[HSE06 ΔSCF on r2SCAN geometries] low-density a-InGaZnO₄ model with ρ = 5.24 g·cm⁻³, nearest metal to an H on metal at interstitial H (charge -1) (remark: not checked against measurements; a learned potential made the glass; most sites probably have a lower form): Ga 2p XPS BE shift variability between sites where the probed atom is Ga (1 SD, n = 10) = 0.27 eV